Simulation summary

Task: estimate the PBEsol+D3(BJ) result for ordered In0.25Ga0.75P0.75Sb0.125As0.125 in No. 1 (remark: doubtful: it includes the strain energy of another functional's geometry).
Answer: enthalpy of mixing ΔH_mix from the P1 end members InGa3P3As and InGa3P3Sb 2.293 meV/atom